| formula | space group | case | theory | remark | result |
|---|---|---|---|---|---|
| Ir(hfac)(CO)2 adsorbed on Ir(211) precovered with 5.5 O per nm² | - | 1.82 nm² cell, hfac: hexafluoroacetylacetonate | rev-vdW-DF2 | the layer rearranges into a higher form than its reference, and a lower one may exist; the search may have missed a lower arrangement of the layer | Ir-O bond length within the adsorbate 2.10 Å; longest C-F bond length within the adsorbate 1.37 Å |
| Ta4N3 | I4/mmm | Mg_i diffusion, vacancy-ordered B1 superstructure | DFT-r2SCAN | not checked against measurements; the ideal crystal is unstable in this method | migration barrier (within the (001) plane) 2.47 eV; upper bound on the migration barrier (in all three dimensions) 3.03 eV; solution energy at the highest saddle (against bulk Mg) 10.41 eV |
| clean Au(111) | - | ordered monolayer of the carboxylic acid C12H25NO2 (R-COOH → RCOO* + ½ H2, R = 11-aminoundecyl), grafting density 3.92 molecules/nm², 2 per simulation cell | r²SCAN+rVV10 on rev-vdW-DF2 geometries | this kind of calculation missed its lab check; such changes were mostly too negative; without the herringbone reconstruction | change in work function on coating -0.30 eV |
| Hf0.5Zr0.5O2/SiO2 (IL)/Si(001) | - | O atom (bonded to 1 H at 0.97 Å, 1 Si at 1.70 Å and 1 Zr at 2.22 Å; bonded to the added H; 2.3 Å into the amorphous SiO2 from the SiO2/Hf0.5Zr0.5O2 interface nearest the channel's lower face) at interstitial H (charge +1; 2.8 Å into the amorphous SiO2 from the SiO2/Hf0.5Zr0.5O2 interface nearest the channel's lower face) in a stack | r²SCAN ΔSCF on HSE06 geometries | atoms' shifts narrowly missed their lab check; one small model of the interface | core-level O 1s binding-energy shift (relative to the same atom without the defect) 2.94 eV |